a parallel bilayer of WSi2N4 in AbBcBbA BcCaCcB stacking, at +2% biaxial strain, sites lettered from the bottom, anions in capitals / rev-vdW-DF2 with spin-orbit coupling (remark: not checked against measurements) / change in average atomic-site electrostatic potential from the bottom layer to the top layer 171.4 mV